With PBE, we obtain for the (10-10) facet of L11 NiCu (5.7 Å thin film) a net spin moment of 0.2 μ_B/atom.

With PBE, we obtain for a film, in (110) orientation, of CoPt (approximately 11 Å thick) a net spin moment of 1.2 μ_B/atom.

With PBE, we obtain for CoRh2Ir [Pmm2] a net spin moment of 0.7 μ_B/atom.

With PBEsol, we obtain for the (11-20) facet of MgFeO2 [R-3m] (7.4 Å thin film) a net spin moment of 1.0 μ_B/atom.

Calculations on CuFe2O4 [Fd-3m] with PBE yield a net spin moment of 0.4 μ_B/atom. Measurements on CuFe2O4 (Fd-3m) find a saturation moment per atom of 0.186 μB (spinel, from saturation magnetisation).

With PBEsol, we obtain for a film, in (001) orientation, of CrO2 (roughly 7 Å in thickness, outermost O sites occupied by Se) a net spin moment of 0.7 μ_B/atom.

With PBE, we obtain for the (111) facet of VPt3 [Pm-3m] (11.3 Å thin film) a net spin moment of 0.2 μ_B/atom.

Calculations on VSn2S6 [C2/m] with PBE+D3(BJ) yield a net spin moment of 0.1 μ_B/atom.

With PBEsol, we obtain for CoRh3Ag2Cu2 [P1] a net spin moment of 0.4 μ_B/atom.

With PBE, we obtain for the (10-10) facet of CoAl [R-3m] (3.9 Å thin film) a net spin moment of 0.4 μ_B/atom.

With PBEsol, we obtain for MnTe [Fm-3m] (remark: not the ground state) a net spin moment of 2.1 μ_B/atom.

With PBE, we obtain for the (010) facet of GdScSi2 [Amm2] (6.3 Å thin film) a net spin moment of 2.0 μ_B/atom.